Calculated properties

Crystal	Symmetry	Case	Theory	Remark	Result
clean germanium (100) surface with p(2×2) dimer buckling	-	band of the torsion of CH3 bonded to N (4 modes per cell) at the reacting site after the step Hf(NEtMe)4 → Hf(NEtMe)3* + NEtMe*, computational cell 1.3 nm² in area	DFT-PBEsol	not checked against measurements; another conformer than in r2SCAN+rVV10; the product may have lower forms; rough, from few k-points	sum of the two in-plane components of the infrared intensity per cell 97 km/mol
α-AlF3(11-20) surface	-	reaction Al(C2H5)3* → Al vacancy + Al(C2H5)3(g) at a top Al atom (originally bonded to 5 F), periodic surface cell, 1.39 nm² in area	rev-vdW-DF2//r²SCAN+rVV10	not checked against measurements; a state may be metastable	desorption energy (E_des) of the etch product 1.89 eV
amorphous oxide of In and Ga in the atomic ratio 3:1	-	Ga atom (bonded to 5 O at 1.88 to 2.03 Å), pristine structure from quench run 7	HSE06 on r²SCAN geometries	such values missed their lab check; a learned potential made the glass	C_Q(⁷¹Ga) -21.1 MHz
initially bare TiN(100), with N replaced by 3 F at 1.4 per nm²	-	recoil ejection of Ti from the surface, out-of-plane outward kick to Ti, recoil energy 9.235 eV, surface bonds 4 Ti-N and 1 Ti-F, 2.04 Å below the highest atom, 0.71 nm² cell, T 0 K, one MD run	r²SCAN molecular dynamics	-	restoring force on Ti at 87.82 fs 0.92 eV/Å; restoring force on Ti at 107.47 fs 0.87 eV/Å; restoring force on Ti at 132.73 fs 0.47 eV/Å; restoring force on Ti at 160.8 fs 0.18 eV/Å
H-terminated diamond(100)-(2×1), one H per dimer atom, after adsorption of 2.0 HF per nm²	-	periodic surface cell, 1.01 nm² in area	r²SCAN+rVV10	a rebuilt layer, which a real surface needn't reach	mean Bader charge before modification of surface C bonded to 1 F of the added atoms 0.01 e; mean Bader charge of surface C bonded to 1 added F, after modification 0.45 e; average initial length of the C–C back bonds left unbroken by the modification, for surface C atoms that bond to 1 added F 1.566 Å; mean bond distance from surface C carrying 1 added F to its back-bonded C neighbours, intact bonds, after modification 1.562 Å
wurtzite AlN	P6_3mc, no. 186	(Zn_Al + Zn_Al) complex, charge 0, spin 1, about Cs symmetry, nucleus: Al with 4 N at 1.87 to 1.90 Å, 4.38 Å from the atom with the most spin, mean of 2 alike	r²SCAN on HSE06 geometries	sensitive to the k-mesh; the isotropic part lacks core polarization	²⁷Al isotropic hyperfine coupling constant -11.4 MHz; axial part b of the aluminum-27 hyperfine interaction (A∥ = A_iso + 2b) 0.42 MHz
a-SiO2 with 4.1 F/nm²	-	ligand transfer F* + AlCl2(CH3) → Cl* + AlFCl(CH3), which hands Cl to a top Si atom (originally bonded to 3 O and 1 F), periodic surface cell, 1.45 nm² in area	transition-state theory on RPBE//r²SCAN+rVV10	r2SCAN+rVV10 missed its lab check on barriers; a higher saddle may lie on the way; one patch of a glass that a learned potential made; the surface is metastable, as it has a lower form	log10 of the rate per empty site in s⁻¹ for gas-phase reactant at 1 Torr crossing the barrier at 150 °C -11.7; log10 of the rate per empty site in s⁻¹ for gas-phase reactant at 1 Torr crossing the barrier at 250 °C -9.4; log10 of the rate per empty site in s⁻¹ for gas-phase reactant at 1 Torr crossing the barrier at 350 °C -7.9
HF-assisted oxidation by H2O2 in water of the Si-Ge bond in a SiH(GeH3)(OH)-GeH3 cluster representing SiGe	-	+3 explicit H2O, [preassociated etchant] = 1 M, stepwise oxidation	ωB97M-V/SMD//B3LYP-D4	this method missed its lab check; ωB97M-V's barriers for Ge and SiGe are far above those from measured etch rates	ΔG‡ component at 25 °C from the electronic energy in vacuum 26.7 kJ/mol; continuum solvation contribution to the Gibbs energy of activation at 25 °C 11.0 kJ/mol; zero-point vibrational energy (ZPVE) contribution to the Gibbs energy of activation at 25 °C -3.0 kJ/mol; thermal enthalpy contribution to ΔG‡ at 25 °C 2.7 kJ/mol; entropic contribution (−TΔS‡) to the Gibbs free energy of activation at 25 °C 48.9 kJ/mol
ZnO(10-10) (wurtzite), hydroxylated, with 3.0 terminal OH/nm², 3.0 bridging OH/nm² and 3.0 H2O/nm²	-	Cl atom (in ClMoO2; bonded to Mo) of reacted MoO2Cl2 (split into ClHMoO3 (with OH from the slab, with no bond to the surface) and Cl (on Zn)), adsorbed at an areal density of 0.75/nm²	r²SCAN on r²SCAN+rVV10 geometries	other products may be lower	ground-state Bader charge of Cl -0.51 e; Bader charge on Cl in the core-hole state, including the charge of the hole 0.13 e; gain in QTAIM electron population of the adsorbate due to the core hole (exaggerates the charge transfer) 0.22
hydroxylated m-HfO2(-111) (2.3 terminal OH nm⁻², 2.3 bridging OH nm⁻²)	-	reaction O-H* + (O)2Hf(NMe2)2* → (O)3Hf(NMe2)* + HNMe2 (later ligand exchange; following O-H* + Hf(NMe2)4 → O-Hf(NMe2)3* + HNMe2 and then O-H* + O-Hf(NMe2)3* → (O)2Hf(NMe2)2* + HNMe2; the grafted Hf is bonded to four O of the surface), slab model with a 1.31 nm² lateral cell	RPBE//r²SCAN+rVV10	r2SCAN+rVV10 missed its lab check on barriers; may be largely strain; the path ends above the lowest product, and the step's own rise may be far lower	max(E_j − E_i) over all states i and later states j of the reaction path, including the desorbed state 1.29 eV
initially bare hexagonal La2O3(0001) after adsorption of 11.6 HBr per nm²	-	periodic surface cell, 1.20 nm² in area	r²SCAN+rVV10	a rebuilt layer, which a real surface needn't reach	mean Bader charge before modification of surface O bonded to 1 H of the added atoms -1.43 e; mean Bader charge of surface O bonded to 1 added H, after modification -1.35 e; mean interatomic distance, prior to modification, along the O–La back bonds that stay intact, for surface O binding 1 added H 2.708 Å; mean bond distance from surface O carrying 1 added H to its back-bonded La neighbours, intact bonds, after modification 2.502 Å
solid Lu(C5Me5)2(allyl)	-	molecular crystal, SG I-4, 4 f.u./primitive cell	rev-vdW-DF2	-	volumetric mass density 1.556 g/cm3; lattice constant a 22.276 Å; lattice constant c 8.371 Å
H2O2-induced Nb–N bond breaking without O–O dissociation at an oxidized niobium nitride surface in water (cluster model: NbO(OH)2-NHNbO(OH)2)	-	+3 explicit H₂O, c(etchant) = 1 mol/L, metal first coordinates the entering group, alternative to the most favorable path found	ωB97M-V/C-PCM//B3LYP-D4	this method missed its lab check; the metal has fewer neighbors than in many solids, so may react far more easily than its film; the metal may hold too few waters; ωB97M-V's barriers on metals are below measured ones; forms with a further bridge, which can be much lower, were left out	effective activation Gibbs energy at 25 °C (maximum rise above the lowest preceding minimum, reactants included) 36.3 kJ/mol
Mo(110) with no preadsorbed species	-	band of the bend of CH bonded to two C and two Mo (mixed with the C-C stretch of CH bonded to two C and two Mo; C-C stretch of CH bonded to two C and Mo; the 2nd highest in wavenumber of 7 such; one mode per cell) at the reacting site before the step C5H5* → C5H4* + H* (earlier: Cp is adsorbed alone), computational cell 1.1 nm² in area	DFT-PBEsol	not checked against measurements	IR intensity per cell from the dynamic dipole normal to the surface 0.0 km/mol
CuAu-I ordered In0.5Ga0.5As	P-4m2, no. 115	Ti_Ga center, N↑ − N↓ equivalent to 0 μB at q = +1 and 1 μB at q = 0	DFT-HSE06	such barriers missed their lab check, and real ones can be far lower	classical barrier for electron capture at charge state +1 (configuration-coordinate diagram) 0.13 eV; electron capture barrier from Marcus theory (initial charge state +1) 0.13 eV; classical barrier for hole capture at charge state 0 (configuration-coordinate diagram) 0.00 eV; Marcus barrier height for hole trapping at the defect with charge 0 0.00 eV
Al(C2H5)2Cl* → Al(C2H5)Cl* + C2H5* on the Al/Cu-terminated η2-CuAl(001) surface, indexed with b < c < a	-	-	optB88-vdW//rev-vdW-DF2	this method puts whole depositions too far uphill	energy change of the surface reaction, each species adsorbed on its own -0.26 eV